Simulation summary

Task: estimate the HSE06 hybrid DFT result for MgScGe2 (space group P4/mmm, no. 123).
Answer: elastic constant C33 158.3 GPa, elastic constant C44 18.44 GPa, Poisson's ratio (Hill average) 0.355, longitudinal speed of sound in a polycrystal 4.726 km/s, transverse speed of sound in a polycrystal 2.243 km/s and elastic Debye temperature 284.0 K

Q: What does TM give for Fe2CuAl3 (space group P4/mmm, no. 123)?
A: The density of states within about 0.2 eV of the Fermi level is 0.771 states/eV per atom, the spin polarisation near the Fermi level is -14.91 % and the largest spin moment on one atom is 0.083 μB.

Q: What does r2SCAN meta-GGA give for ordered Cs2Se0.5S2.5 (space group Cm, no. 8) (in the Fr4SeS5 lattice)?
A: The mean distance to the nearest neighbour is 2.708 Å and the mean distance from the Cs site to its first shell of neighbours is 3.894 Å.

Task: estimate the r2SCAN meta-GGA result for MgPtPd2 (space group P4/mmm, no. 123) (-2% isotropic strain within the (001) plane) (remark: doubtful).
Answer: energy relative to the unstrained cell 4.961 meV/atom

Task: estimate the SevenNet-l3i5 (machine-learned potential) result for Ga2Al3P3N2 (space group R3m, no. 160).
Answer: shear modulus (Hill average) 40.47 GPa, Young's modulus (Hill average) 105.8 GPa, elastic constant C11 136.4 GPa, elastic constant C12 63.30 GPa, elastic constant C13 56.89 GPa and elastic constant C33 210.0 GPa

Task: estimate the SevenNet-0 (machine-learned potential) result for B3AlP3As (space group Amm2, no. 38).
Answer: lowest optical phonon at the zone centre (negative if imaginary) 77.58 cm⁻¹

Q: What does r2SCAN meta-GGA give for AlGa3TiO8 (space group Cm, no. 8) (P = 10 GPa)?
A: The lattice constant a is 11.63 Å, the lattice constant b is 2.965 Å, the lattice constant c is 9.375 Å, the density is 5.147 g/cm³, the mean distance to the nearest neighbour is 1.837 Å and the shortest distance from Ti to its first shell of neighbours is 1.873 Å.

In experiments on CdSnP2 (I-42d), the band gap is 1.17 eV (chalcopyrite, direct, lowest interband transition A).
Task: estimate the DFT-LDA result for cadmium tin phosphide chalcopyrite.
Answer: calculated band gap 0.19 eV